[WC] rhombohedral Au₂SiSb [R3m], cell parameters taken from Au₂GaSb: calculated E_g = 0.0 eV
[HSE06 hybrid DFT] L12 TiPd₃, under biaxial strain of +1.5% in the (111) plane, other dimensions fixed: calculated E_g = 0.0 eV